{"formula": "VAgSrTe3", "sg": "P2_1/m, #11", "case": "(100) slab, 7.6 Å film", "xc": "r²SCAN+rVV10", "remark": "doubtful: it includes the strain energy of another functional's geometry", "E_surf [J m-2]": 0.6}
{"formula": "HgLiKF6", "sg": "P312, #149", "case": "(11-20) slab, 8.1 Å film", "xc": "mBEEF", "remark": "doubtful: the cells may differ in a second way, such as a distortion that only some of them made, so their differences needn't come from the stated change", "conduction band minimum below the vacuum level [eV]": 8.0}
{"formula": "Zn5Pd", "sg": "P-62m, #189", "case": "(10-10) slab, 8.2 Å film", "xc": "r2SCAN", "E_surf [J m-2]": 1.0}
{"formula": "Mo8Ti", "sg": "I4/mmm, #139", "case": "neutral vacancy on the molybdenum sublattice (next to 6 Mo and 2 Ti), 27-atom cell, Ti-rich", "xc": "GAM", "remark": "doubtful: it includes the strain energy of another functional's geometry", "defect formation enthalpy ΔHf [eV]": 5.1}